Computed values

Ge–N bond scission by HF(aq) in the GeF3-NHGe(OH)3 cluster model of an oxidized Ge nitride surface, 1 M etchant, 3 more waters treated explicitly, associative channel
functional: ωB97M-V/C-PCM//B3LYP-D4
remark: this method missed its lab check
relative Gibbs energy of intermediate 4 (adduct, 25 °C, separated reactants taken as zero): -47.0 kJ/mol
relative free energy ΔG of the Ge–N bond-breaking transition state TS5 at 25 °C (separated reactants taken as zero): -15.5 kJ/mol
ΔGPC relative to isolated reactants (T = 25 °C): -62.1 kJ/mol

the aqueous cleavage of the Si-N bond of Si(NH2)2(OH)-NH2 (a cluster model of silicon nitride) by F⁻, 3 further explicit waters, etchant at 1 mol/L, associative path
functional: r2SCAN-D4/SMD//B3LYP-D4
remark: this method missed its lab check
relative Gibbs energy of intermediate 4 (adduct, 25 °C, separated reactants taken as zero): 18.9 kJ/mol
Gibbs free energy of the fifth intermediate (adduct) relative to the separated reactants at 25 °C: 20.0 kJ/mol

Si-H bond scission in SiF3-H by HF2⁻ with NH4⁺ in water, microsolvated by 3 additional H2O, c(preassociated etchant) = 1 mol/L, associative path
functional: ωB97M-V/SMD//B3LYP-D4
remark: this method missed its lab check
relative Gibbs energy of intermediate 4 (adduct, 25 °C, separated reactants taken as zero): -12.6 kJ/mol
Gibbs energy of the fifth transition state relative to the separated reactants (Si-H breaks and H transfer, 25 °C): 3.4 kJ/mol
ΔGPC relative to isolated reactants (T = 25 °C): -127.1 kJ/mol

HF-assisted oxidation by H2O2 in water of the Ge-Si bond in a GeH(OH)2-SiH3 cluster representing SiGe, 3 additional explicit water molecules, 1 M preassociated etchant, stepwise oxidation
functional: ωB97M-V/C-PCM//B3LYP-D4
remark: this method missed its lab check
Gibbs energy of the fourth intermediate relative to the separated reactants (with the bond broken and nothing in its place, 25 °C): -3.2 kJ/mol
Gibbs energy of the fifth transition state relative to the separated reactants (Ge-O forms, O-O breaks and 3 H transfers, 25 °C): 60.7 kJ/mol
ΔGPC relative to isolated reactants (T = 25 °C): -444.8 kJ/mol

the aqueous cleavage of the Ge-N bond of GeF3-NHGe(OH)3 (a cluster model of the oxidised surface of a nitride of Ge) by acid hydrolysis with H3O⁺, 3 further explicit waters, etchant at 1 mol/L, associative path
functional: r2SCAN-D4/SMD//B3LYP-D4
remark: this method missed its lab check; probably too high, as the hydronium must stay beside the bond
relative Gibbs energy of intermediate 4 (adduct, 25 °C, separated reactants taken as zero): -54.9 kJ/mol
relative free energy ΔG of the Ge–N bond-breaking transition state TS5 at 25 °C (separated reactants taken as zero): 1.8 kJ/mol
ΔGPC relative to isolated reactants (T = 25 °C): -52.4 kJ/mol